formula; symmetry; case; theory; remark; result
trigonal Tl2Ga2S3Te; P3m1, No. 156; P = 1.5 GPa; LDA; without LO-TO splitting; highest Γ-point phonon frequency 286 1/cm
tetragonal ZnZr3Ti2; P4/mmm, No. 123; -; r²SCAN; doubtful; "ρ_ph(300 K) in the ab plane 112.2 μΩ·cm; phonon-limited resistivity along the c axis at 300 K 239.5 μΩ·cm; electron-phonon coupling strength λ 1.944; electron mean free path at 300 K 0.990 nm"
Ba2AlNbO6; Fm-3m; at 3 GPa; GGA-PBEsol; -; "softest optical mode frequency at q = 0 (negative if unstable) 138.3 1/cm; average electronic part of the relative permittivity 4.954; zero-frequency electronic refractive index (directional average) 2.226; Δn (n_e − n_o) 0.000"
tetragonal CuTl3As2Se2; P-4m2, No. 115; lattice fixed to that of CuIn3As2Se2; r²SCAN; -; "mean nearest-neighbour distance 2.548 Å; mean Tl-site bond distance (CN = 4) 2.655 Å"
tetragonal Pt2CuZn; P4/mmm, No. 123; -; HSE06; without LO-TO splitting; highest Γ-point phonon frequency 215 1/cm
trigonal TaW4Ru; P-3m1, No. 164; -; BLYP; -; volume 16.7 Å³/atom
trigonal Mg2Cd2S3Se; P3m1, No. 156; -; GGA-PBEsol; -; volume 24.5 Å³/atom
orthorhombic Ga2SeTe2; Imm2, No. 44; P = 8 GPa; r²SCAN; -; "lattice parameter along the a axis 3.956 Å; cell parameter along the b axis 11.75 Å; lattice constant c 5.434 Å; density 6.229 g cm⁻³; mean nearest-neighbour distance 2.417 Å; min. Te–1NN distance 2.568 Å"
trigonal Ga3NPSb; P3m1, No. 156; P = 4 GPa; r²SCAN; -; "lattice parameter along the a axis 3.720 Å; lattice constant c 9.448 Å; density 5.513 g cm⁻³; mean nearest-neighbour distance 2.189 Å; min. Ga–1NN distance 1.936 Å; maximum first-shell Ga–neighbour separation r_max 2.506 Å"
cubic cesium tantalate; -; -; GGA-PBEsol; -; softest optical mode frequency at q = 0 (negative if unstable) -215.7 1/cm
tetragonal Nb3Au2; I4/mmm, No. 139; (001) plane strained biaxially by +1.2%; r²SCAN; without LO-TO splitting; highest Γ-point phonon frequency 245 1/cm
cubic Ni2Al; Fd-3m, No. 227; lattice fixed to that of Ni2In; r²SCAN; -; "density of states within about 0.2 eV of the Fermi energy 1.158 states/eV per atom; spin polarisation in the vicinity of the Fermi level -45.68 %; largest local magnetic moment (spin contribution) 0.284 Bohr magnetons"